Calculated properties

| formula | symmetry | case | functional | result |
|---|---|---|---|---|
| WRu₂Al | P4/mmm, no. 123 | - | GGA-PBEsol | second-order elastic constant C13 224.3 GPa; second-order elastic constant C33 366.1 GPa; second-order elastic constant C44 170.9 GPa; ν_VRH 0.292; longitudinal sound velocity vl (polycrystalline) 6.002 km/s; S-wave velocity of the polycrystalline material 3.256 km/s |
| Hf₃Fe₂Cu | P4/mmm, no. 123 | (110) face, film 4.4 angstroms in thickness | r²SCAN+rVV10 | surface energy σ 2.3 J m⁻² |
| gamma-SrRh₂As₂ | - | (100) face, film 6.0 angstroms in thickness | LDA | density of states N(E) averaged over approximately EF ± 0.2 eV 0.702 states/eV per atom |
| KV₅S₈ | C2/m, no. 12 | neutral vanadium-site vacancy (v_V) (site 3 of 3), supercell of 28 atoms | r²SCAN | M_tot per cell 15 Bohr magnetons; largest atomic spin magnetic moment 1.735 Bohr magnetons |
| TaRh | Pmma, no. 51 | - | MACE-MPA-0 (machine-learned potential) | V/N 16 Å³ per atom |
| YSc3In2N6 | P-3m1 | Pb substituting for In, 1 in 8 | GGA-PBEsol | substitution energy E_sub 2.4 eV |
| Cu2ZnGeS2Te2 | Fmm2 | neutral Zn-on-Ge antisite, 32-atom cell, from the pure elements | PET-OMAD-S (machine-learned potential) | E_f -0.7 eV |
| LaZnPS | R-3m | (11-20) surface, 8.6 Å film | r²SCAN | electron affinity χ 2.6 eV |